Simulation summary

1. Ba3Co3O8 [P21/m]: r2SCAN+U calculated density 6.06 g/cm³